Simulation summary

Crystal	Space group	Case	Method	Remark	Result
weberite-type Y3TaO7	C2221	Gd replacing Y, 4a (-0.03, 0, 0)	r²SCAN with HSE06 band edges	Its formation energy is below zero at every Fermi level, so either the crystal takes up this defect in bulk, or a competing phase that would limit it isn't listed, or that is only the error of Gd's chemical potential	number of unpaired spins in the +3 charge state (4f electrons not counted) 1; number of unpaired spins in the +2 charge state (4f electrons not counted) 0.00; number of unpaired spins in the +1 charge state (4f electrons not counted) 1; number of unpaired spins in the 0 charge state (4f electrons not counted) 0.00; number of unpaired spins in the -2 charge state (4f electrons not counted) 0.00
monoclinic AlNbO4	C2/m	Tb on Nb's site	r²SCAN with HSE06 band edges	further charges may be stable	number of unpaired spins in the 0 charge state (4f electrons not counted) 0.00; number of unpaired spins in the -1 charge state (4f electrons not counted) 1; number of unpaired spins in the -2 charge state (4f electrons not counted) 0.00
BaBiSbO6	P-31c	Nd on Bi's site	r²SCAN with HSE06 band edges	-	number of unpaired spins in the +2 charge state (4f electrons not counted) 0.00; number of unpaired spins in the 0 charge state (4f electrons not counted) 0.00; number of unpaired spins in the -1 charge state (4f electrons not counted) 1; number of unpaired spins in the -2 charge state (4f electrons not counted) 0.00
double perovskite La2MgGeO6	-	Er replacing La	r²SCAN with HSE06 band edges	-	number of unpaired spins in the +2 charge state (4f electrons not counted) 0.00; number of unpaired spins in the +1 charge state (4f electrons not counted) 1; number of unpaired spins in the 0 charge state (4f electrons not counted) 0.00
RbSmMo2O8	Pbcn	Mg on Sm's site	r²SCAN with HSE06 band edges	-	number of unpaired spins in the +1 charge state (4f electrons not counted) 0.00; number of unpaired spins in the 0 charge state (4f electrons not counted) 1; number of unpaired spins in the -1 charge state (4f electrons not counted) 0.00
lithium hexatitanate	C2/m	Er replacing Li	r²SCAN with HSE06 band edges	further charges may be stable	number of unpaired spins in the +2 charge state (4f electrons not counted) 0.00; number of unpaired spins in the +1 charge state (4f electrons not counted) 1
Tm4O4(BO3)Cl	P21/c	Eu replacing Tm, reduced coordinates (0.32, 0.61, 0.78), position 4e	r²SCAN with HSE06 band edges	-	number of unpaired spins in the +1 charge state (4f electrons not counted) 5; number of unpaired spins in the 0 charge state (4f electrons not counted) 6; number of unpaired spins in the -1 charge state (4f electrons not counted) 7; number of unpaired spins in the -2 charge state (4f electrons not counted) 8
CeSiO4	I41/amd	Pr on Ce's site	r²SCAN with HSE06 band edges	further charges may be stable	number of unpaired spins in the 0 charge state (4f electrons not counted) 1; number of unpaired spins in the -1 charge state (4f electrons not counted) 0.00
Tm6UO12	R-3	Tm monovacancy	r²SCAN with HSE06 band edges	-	number of unpaired spins in the -2 charge state (4f electrons not counted) 1; number of unpaired spins in the -3 charge state (4f electrons not counted) 0.00
ErCuS2	Pnma	Zr replacing Er	r²SCAN with HSE06 band edges	further charges may be stable	number of unpaired spins in the +1 charge state (4f electrons not counted) 0.00; number of unpaired spins in the 0 charge state (4f electrons not counted) 1
Tb3WO6(BO3)	P63	Tb monovacancy	r²SCAN with HSE06 band edges	further charges may be stable	number of unpaired spins in the +2 charge state (4f electrons not counted) 1; number of unpaired spins in the +1 charge state (4f electrons not counted) 0.00; number of unpaired spins in the -1 charge state (4f electrons not counted) 0.00; number of unpaired spins in the -2 charge state (4f electrons not counted) 1; number of unpaired spins in the -3 charge state (4f electrons not counted) 0.00
CuNb3O8	P21/c	Dy on Cu's site	r²SCAN with HSE06 band edges	further charges may be stable	number of unpaired spins in the +2 charge state (4f electrons not counted) 0.00; number of unpaired spins in the +1 charge state (4f electrons not counted) 1
Ba2HfO4	I4/mmm	Sm on Ba's site	r²SCAN with HSE06 band edges	further charges may be stable	number of unpaired spins in the +1 charge state (4f electrons not counted) 0.00; number of unpaired spins in the 0 charge state (4f electrons not counted) 1
dysprosia	P-3m1	Hf replacing Dy	r²SCAN with HSE06 band edges	-	number of unpaired spins in the +1 charge state (4f electrons not counted) 0.00; number of unpaired spins in the 0 charge state (4f electrons not counted) 1; number of unpaired spins in the -1 charge state (4f electrons not counted) 0.00
ordered Hf0.5Zr0.5O2	P-1	Gd replacing Zr	r²SCAN with HSE06 band edges	-	number of unpaired spins in the +1 charge state (4f electrons not counted) 0.00; number of unpaired spins in the 0 charge state (4f electrons not counted) 1; number of unpaired spins in the -1 charge state (4f electrons not counted) 0.00
perovskite LaTmO3	-	Mg replacing Tm	r²SCAN with HSE06 band edges	-	number of unpaired spins in the +1 charge state (4f electrons not counted) 0.00; number of unpaired spins in the 0 charge state (4f electrons not counted) 1; number of unpaired spins in the -1 charge state (4f electrons not counted) 0.00